We ran r2SCAN+rVV10 on a single Mo adatom on Cu(100) with 0.25 ML Mg substituted into the top layer (remark: not checked against measurements; the adatom is metastable, as it's lower once it enters or rearranges the surface; the added element's arrangement is assumed) and found that its activation energy for adatom hopping along the easiest direction is 0.522 eV and its energy barrier for the exchange mechanism with a surface atom is 0.736 eV.
When one adsorbed Au atom on an W(110) substrate is calculated with RPBE (remark: the same calculation in r2SCAN+rVV10 missed its lab check on barriers), the activation energy for adatom hopping along the easiest direction is 0.188 eV.
We ran r2SCAN+rVV10 on a single Co adatom on Ni(111) (remark: this method missed its lab check on barriers) and found that its activation energy for adatom hopping along the easiest direction is 0.070 eV.
When a single Ir adatom on Rh(100) is calculated with r2SCAN+rVV10 (remark: this method missed its lab check on barriers; the program warned about an electronic state; functionals disagree on its spin), the activation energy for adatom hopping along the easiest direction is 1.188 eV and the energy barrier for the exchange mechanism with a surface atom is 0.918 eV.
We ran r2SCAN+rVV10 on In on graphene (one adsorbed atom) (remark: this method missed its lab check on barriers) and found that its activation energy for adatom hopping along the easiest direction is 0.084 eV.
When a single Rh adatom on H/Ru(0001) (θ_H = 1 ML in fcc hollows) is calculated with rev-vdW-DF2 (remark: the same calculation in r2SCAN+rVV10 missed its lab check on barriers; it has partly or wholly broken a bond of the surface), the activation energy for adatom hopping along the easiest direction is 0.404 eV.
When a single Co adatom on Ta(110) with 0.25 ML Sn substituted into the top layer is calculated with RPBE (remark: not checked against measurements; functionals disagree on its spin; the added element's arrangement is assumed), the activation energy for adatom hopping along the easiest direction is 1.210 eV and the energy barrier for the exchange mechanism with a surface atom is 0.596 eV.
When one W adatom on Cl/Si(100)-(2×1) with Cl–Si–Si–Cl dimers is calculated with DFT-PBEsol (remark: the same calculation in r2SCAN+rVV10 missed its lab check on barriers; the adatom is metastable, as it's lower once it enters or rearranges the surface; it may sink or react before it hops; it lies within the top layers, so is no ordinary adatom), the activation energy for adatom hopping along the easiest direction is 1.365 eV.
We ran rev-vdW-DF2 on a single N adatom on a MoS₂ monolayer (remark: the same calculation in r2SCAN+rVV10 missed its lab check on barriers; the adatom is metastable, as it's lower once it enters or rearranges the surface) and found that its activation energy for adatom hopping along the easiest direction is 0.979 eV.
We ran r2SCAN+rVV10 on a single N adatom on bare TiN(100) (remark: this method missed its lab check on barriers; the program warned about an electronic state) and found that its activation energy for adatom hopping along the easiest direction is 0.664 eV.
When a single Si atom adsorbed on the distorted bare (100) surface of cubic TaN is calculated with RPBE (remark: the same calculation in r2SCAN+rVV10 missed its lab check on barriers; the adatom is metastable, as it's lower once it enters or rearranges the surface; it may sink or react before it hops; a soft, vacancy-free slab, unlike the real crystal), the activation energy for adatom hopping along the easiest direction is 1.127 eV and the second-lowest directional hopping barrier for surface diffusion is 1.204 eV.
We ran r2SCAN+rVV10 on a single Ir adatom on a bilayer of Ru adopting the in-plane lattice of Ir(111) (remark: not checked against measurements; the added element's arrangement is assumed) and found that its activation energy for adatom hopping along the easiest direction is 0.654 eV.
We ran r2SCAN+rVV10 on a single Cu adatom on Co(0001) with 0.25 ML Mg substituted into the top layer (remark: not checked against measurements; the added element's arrangement is assumed) and found that its activation energy for adatom hopping along the easiest direction is 0.641 eV.
We ran RPBE on a Cu adatom on bare RuAl(110) (remark: the same calculation in r2SCAN+rVV10 missed its lab check on barriers) and found that its activation energy for adatom hopping along the easiest direction is 0.321 eV.
We ran RPBE on a single Mo adatom on Mo(110) under 1.5% of biaxial compression (remark: not checked against measurements) and found that its activation energy for adatom hopping along the easiest direction is 0.558 eV.
We ran r2SCAN+rVV10 on a single Al adatom on Ti(0001) (remark: this method missed its lab check on barriers) and found that its activation energy for adatom hopping along the easiest direction is 0.027 eV.
We ran r2SCAN+rVV10 on one Cu adatom on H/Ge(100)-(2×1) with H–Ge–Ge–H dimers (remark: this method missed its lab check on barriers; the adatom is metastable, as it's lower once it enters or rearranges the surface) and found that its activation energy for adatom hopping along the easiest direction is 0.135 eV and its second-lowest directional hopping barrier for surface diffusion is 0.375 eV.
We ran RPBE on one adsorbed Ru atom on an Ag(111) substrate (remark: the same calculation in r2SCAN+rVV10 missed its lab check on barriers) and found that its activation energy for adatom hopping along the easiest direction is 0.017 eV.
When a Ta adatom on bare TaC(100) is calculated with rev-vdW-DF2 (remark: the same calculation in r2SCAN+rVV10 missed its lab check on barriers), the activation energy for adatom hopping along the easiest direction is 0.185 eV.
When a single Rh adatom on bare NiAl(110) is calculated with RPBE (remark: the same calculation in r2SCAN+rVV10 missed its lab check on barriers), the activation energy for adatom hopping along the easiest direction is 0.433 eV.
We ran DFT-PBEsol on one adsorbed Ni atom on an Al(111) substrate (remark: the same calculation in r2SCAN+rVV10 missed its lab check on barriers) and found that its activation energy for adatom hopping along the easiest direction is 0.100 eV and its energy barrier for the exchange mechanism with a surface atom is 0.199 eV.